First-principles data

Calculations on a freestanding ZrO<sub>2</sub> membrane with (100) faces and 6 cation layers, derived from the polar oIII polymorph (Pca2_1) (ε<sub>biaxial</sub> = +3%, bare slab, polar axis ∥ [001]) with PBEsol on r2SCAN+rVV10 geometries (remark: not checked against measurements) yield a total energy of the uncleaved crystal at matching strain relative to that of undeformed monoclinic bulk (space group P21/c) of 143.3 meV per cation.

Calculations on a free-standing (100) film of 8 cation layers cut from tetragonal (P42/nmc) Hf0.5Zr0.5O2 (indexed on a 3.6 × 3.6 × 5.2 Å cell, Hf and Zr in alternate planes, at -1.5% biaxial strain, bare) with PBEsol on r2SCAN+rVV10 geometries (remark: not checked against measurements) yield a total energy of the uncleaved crystal at matching strain relative to that of undeformed monoclinic bulk (space group P21/c) of 116.8 meV per cation.

Calculations on a free-standing (011) film of 8 cation layers cut from polar orthorhombic (Pca21) HfO2 (polar axis c, at +3% biaxial strain, bare, faces named by its polarization as cut) with r2SCAN on r2SCAN+rVV10 geometries (remark: not checked against measurements) yield a total energy of the uncleaved crystal at matching strain relative to that of undeformed monoclinic bulk (space group P21/c) of 117.3 meV per cation.